Calculations on C on the N site (C_N) in β-silicon nitride (Wyckoff 2c N site on the 3-fold axis, charge state +1, off-centre C, phonon–carrier scattering neglected, nd = 1×10²⁰ cm⁻³) with r2SCAN + T-matrix and Boltzmann transport (remark: this method missed its lab check on dopants that give free carriers; the defect's scattering is probably a little low; this method makes the pure crystal's conductivity far too high) yield a mean phonon-defect scattering rate (2 THz) of 0.27 ns⁻¹, a mean phonon-defect scattering rate (3 THz) of 2.8 ns⁻¹, a mean phonon-defect scattering rate (4 THz) of 3.9 ns⁻¹, a mean phonon-defect scattering rate (6 THz) of 51 ns⁻¹, a mean phonon-defect scattering rate (8 THz) of 78 ns⁻¹ and a mean phonon-defect scattering rate (12 THz) of 91 ns⁻¹.

Calculations on Co on the Zn site (Co_Zn) in indium gallium zinc oxide (space group R3m) (ordered model, q = +1, spin moment 4 μB, without phonon-carrier scattering, n_def = 1×10²⁰ cm⁻³) with r2SCAN + T-matrix and Boltzmann transport (remark: this method missed its lab check on dopants that give free carriers; the defect's scattering is probably a little low; leaves out scattering by the defect's spin or reorientation; the change in the bonds probably reaches beyond the atoms calculated; the real, disordered material conducts heat much less well) yield a mean phonon-defect scattering rate (0.5 THz) of 0.0035 ns⁻¹, a mean phonon-defect scattering rate (1 THz) of 0.073 ns⁻¹, a mean phonon-defect scattering rate (1.5 THz) of 0.62 ns⁻¹, a mean phonon-defect scattering rate (2 THz) of 3.1 ns⁻¹, a mean phonon-defect scattering rate (3 THz) of 31 ns⁻¹ and a mean phonon-defect scattering rate (4 THz) of 22 ns⁻¹.